formula & case & method & remark & result \\
\hline
Ge(111), with one H on each top Ge atom & etch step (*Ge)SiH(OH)2 + HF(g) + H2O(g) → *GeH + H2O(g) + SiHF(OH)2(g) (HF breaking the last Si-Ge back bond, with H2O as the proton's relay), 1.25 nm² cell & RPBE//r2SCAN+rVV10 & r2SCAN+rVV10 missed its lab check on barriers & E(TS) − E(adsorbed reactants) 1.16 eV; transition-state energy relative to the separated reactants 0.54 eV; reverse activation barrier with respect to the adsorbed final state 1.99 eV \\
atomic F adsorbed on Al-terminated NiAl(100) & - & RPBE//rev-vdW-DF2 & the same calculation in rev-vdW-DF2 missed its lab check & chemisorption or physisorption energy (negative if bound) -5.60 eV; formation energy relative to HF(g) and H$_2$(g) -1.92 eV \\
pristine TiN (100) facet & surface Ti atom (bonded to 5 N, and to C of the adsorbate; 0.1 Å below the adsorbate-free surface's top heavy atom; one of 2 alike) beside intact adsorbed CF, coverage = 0.86/nm2 & r2SCAN on r2SCAN+rVV10 geometries & at best metastable, as a reacted form is lower & ground-state QTAIM charge of Ti 1.82 e; Bader charge of Ti with the core hole (hole charge included) 1.46 e \\
initially bare Al(111), then modified (added F: 7.3 per nm²) & recoil ejection of AlF from the surface, kick along the outward normal to the group AlF as a whole with ligands that it shared with its neighbours, which has 7 Al-Al and 1 F-Al bonds to the surface and whose Al lies 4.69 Å below the highest atom, 0.83 nm² cell at 0 K & r²SCAN & this method missed its lab check on differences between elements' cohesive energies & energy to remove a neutral AlF fragment to infinity without any relaxation 4.17 eV \\
TS3 for Ge–O cleavage by H$_3$PO$_4$ in the GeO$_2$ cluster model Ge(OH)$_3$-OGe(OH)$_3$ in aqueous solution & 2 further explicit waters, etchant at 1 mol/L, associative path; at this point: Ge-O breaks & B3LYP-D4/C-PCM & - & internuclear distance of the scissile Ge–O bond to the leaving group 2.573 Å; imaginary frequency magnitude 65 cm^-1 \\
a single Ni adatom on monolayer WS2 under 1.5% of biaxial tension & - & GGA-PBEsol & the same calculation in r2SCAN+rVV10 missed its lab check on metal adatoms & energy change on adsorbing an isolated atom on the surface (negative if bound) -3.855 eV \\
Cl loss from SiHCl$_3$* to give SiHCl$_2$* and Cl* on the Si-terminated (10-12) facet of TaSi$_2$ already carrying 6.5 I adatoms per nm² & A = 1.53 nm² & rev-vdW-DF2 & this method missed its lab check on clean surfaces' barriers; the surface itself rearranges; the layer rearranges into a higher form than its reference, and a lower one may exist; the search may have missed a lower arrangement of the layer & energy of the activated complex relative to the reactant in the gas phase 2.39 eV \\
amorphous mixed oxide of indium, gallium and zinc in the atomic proportions 3:2:1 & O atom (bonded to 3 In and 1 Ga; to 2 In and 1 Ga without the defect; 3.96 Å from the defect) at interstitial H (charge -1; as a hydroxyl; nearest metals Ga at 2.3 Å, Ga at 2.5 Å, In at 2.6 Å, In at 3.1 Å and In at 3.2 Å) & HSE06 on r2SCAN geometries & such values missed their lab check; a learned potential made the glass; metals trap two of the electrons, and in HSE06 such forms are almost never as stable as charge +1; includes a lasting rearrangement of the glass & C_Q(¹⁷O) -2.10 MHz \\
ZrF$_4$ (β polymorph), (-111) surface & reaction Zr(NMe2)* + F* + HNMe2(g) → Zr(NMe2)2* + HF(g) at a top Zr atom (originally bonded to 6 F), cell area 1.80 nm² & RPBE//r2SCAN+rVV10 & not checked against measurements; a state may be metastable & ΔE$_{uptake}$ of the ligand 1.99 eV \\
monoclinic (P21/c) ZrO2 with La on 3.12% of the cation sites and H on 1.56% of the anion sites & stress-free, one quasi-random Zr31LaO63H cell & HSE & not checked against measurements & ⟨ε$_∞$⟩ 4.51 \\
bare Co(0001) slab & surface Co atom (bonded to H and 9 Co; level with the adsorbate-free surface's top heavy atom; one of 2 alike) beside the adsorbed product of the step OH* → O* + H* (earlier: OH is adsorbed alone), coverage = 1.19/nm2 & r2SCAN+rVV10 & the product may have lower forms & bond length d(Co-H) 1.77 Å; min. Co-Co bond distance 2.38 Å; longest Co–Co bond 2.52 Å \\
amorphous SiO2 on amorphous InGaZnO4 & O atom (bonded to 1 O at 1.45 Å and 2 Zn at 1.99 to 2.04 Å; bonded to the added O; 2.5 Å into the amorphous InGaZnO4 from the interface) at interstitial O (charge 0; 1.7 Å into the amorphous InGaZnO4 from the interface) in a stack & HSE06 ΔSCF & atoms' shifts narrowly missed their lab check; one small model of the interface & O 1s binding energy shift with respect to the same atom without the defect 1.35 eV \\